First-principles data

compound; case; method; remark; QCC C_Q for Zn-67 [MHz]; η (EFG)
amorphous InGaZnO4 of low density (5.53 g/cm³); "Zn atom (bonded to 3 O; to 4 O without the defect; 1.99 Å from the defect) at an O vacancy (charge 0; the missing O was bonded to 1 In, 1 Ga and 2 Zn; nearest metals In at 1.9 Å, Zn at 2.0 Å, Zn at 2.2 Å, Ga at 2.3 Å and Zn at 3.6 Å)"; DFT (r2SCAN); "such values missed their lab check; a learned potential made the glass"; 27.9; 0.24